First-principles data

r2SCAN gives a (11$\bar{2}$0)-oriented surface of WC-type MoN (P$\bar{6}$m2) (thickness t = 7.1 Å) a vacuum work function of 4.33 eV. As measured, MoN (phase not stated) has a work function of 5.33 eV (capacitor top electrode material).
r2SCAN predicts that the (001) surface of MoSi (P213) (7.3 Å film) has a vacuum work function of 4.18 eV.
LDA gives a 2D sheet of trigonal TiSSe (P3m1) (4 layers thick) (remark: doubtful) a vacuum work function of 5.65 eV.
LDA predicts that a sheet of Cu2STe (P4mm) (3 layers) (remark: doubtful) has a vacuum work function of 6.23 eV.
PBE+D3 gives a neutral Sb monovacancy (next to 1 S and 5 Te) in a sheet of ordered Sb$_2$S$_{1.5}$Te$_{1.5}$ (cell size N$_{atoms}$ = 20) (remark: doubtful) a vacuum work function of 5.91 eV.
PBEsol gives a (010)-oriented surface of orthorhombic PdGe (thickness t = 5.4 Å) a vacuum work function of 4.50 eV.
rSCAN gives the (11-20) surface of FeNiAs4 (R-3m) (8.2 Å film) (remark: doubtful) a vacuum work function of 4.90 eV.
r2SCAN predicts that a (11$\bar{2}$0)-oriented surface of hexagonal RuNiAl$_6$ (P$\bar{6}$m2) (thickness t = 8.4 Å) has a vacuum work function of 4.50 eV.
LDA gives a (0001)-oriented surface of D019 Ti$_3$Ga (P6$_3$/mmc) (thickness t = 16.1 Å) a vacuum work function of 4.25 eV.
LDA predicts that a Sn dopant on a Sb site (site 2 of 3) in a sheet of BiSb$_3$S$_3$Te$_3$ (1 out of 6) (remark: doubtful) has a vacuum work function of 5.22 eV.
PBEsol predicts that the (010) surface of rammelsbergite (NiAs2) (Pnnm) (5.8 Å film) has a vacuum work function of 4.67 eV.
r2SCAN predicts that a (001)-oriented surface of orthorhombic Cu$_2$NiSn (Cmcm) (thickness t = 4.3 Å) has a vacuum work function of 4.50 eV.
rev-vdW-DF2 gives a (110)-oriented surface of orthorhombic IrCuAl$_2$ (Cmme) (thickness t = 6.5 Å) a vacuum work function of 4.99 eV.
RPBE gives the (100) surface of FeNiB2 (Pmn21) (9.2 Å film) (remark: doubtful) a vacuum work function of 4.80 eV.
LDA predicts that the (0001) surface of C40 VSi2 (P6422) (4.2 Å film) has a vacuum work function of 4.57 eV. Experiment gives VSi2 (P6222) a work function of 3.2 eV (298 K).
LDA gives a (11$\bar{2}$0)-oriented surface of trigonal AgInSn (P3m1) (thickness t = 6.9 Å) a vacuum work function of 4.33 eV.
PBE predicts that a (001)-oriented surface of monoclinic Cr$_3$S$_4$ (C2/m) (thickness t = 5.2 Å) (remark: not the ground state) has a vacuum work function of 5.40 eV.
PBEsol gives a (010)-cut slab of TaTiSi$_2$ (around 10 Å in thickness, indices relative to the ordered structure's axes, outermost Ta exchanged for Nb) a vacuum work function of 4.09 eV.
PBEsol gives the (100) surface of Ir2Co (Immm) (5.3 Å film) a vacuum work function of 5.00 eV.
PBE predicts that the (11-20) surface of O3-NaCoO2 (R-3m) (7.3 Å film) has a vacuum work function of 3.36 eV.
PBE gives a (10$\bar{1}$1)-cut slab of Zr (thickness of about 10 Å, with substitution of the outermost Zr by Y) a vacuum work function of 3.38 eV.
PBE gives a (010)-oriented surface of orthorhombic ordered Zr$_{0.5}$Ti$_{0.5}$Si (Pmc2$_1$) (thickness t = 5.2 Å) a vacuum work function of 3.92 eV.
rev-vdW-DF2 gives a 2D sheet of Sn$_2$Ge$_2$S$_4$Te$_3$Se (remark: doubtful) a vacuum work function of 5.54 eV.
rev-vdW-DF2 gives a (010)-oriented surface of orthorhombic ordered Hf$_{0.5}$Ti$_{1.5}$N (Amm2) (thickness t = 13.9 Å) a vacuum work function of 3.66 eV.